DFT-HSE06 predicts that wurtzite beryllium sulphide (under biaxial strain of -0.75% in the (11$\bar{2}$0) plane) has a calculated E$_g$ (direct) of 6.222 eV.
DFT-HSE06 predicts that LuScAs2O8 in I-4m2 has a calculated E$_g$ (direct) of 5.954 eV.
r2SCAN+rVV10 predicts that trigonal ZrSn$_2$S$_2$Se$_4$ in #164 has a calculated E$_g$ (direct) of 1.197 eV.
DFT-HSE06 gives trigonal Ga$_2$B$_6$N$_5$P$_3$ in #156 (using the Al$_2$B$_6$N$_5$P$_3$ cell parameters) a calculated E$_g$ (direct) of 1.187 eV.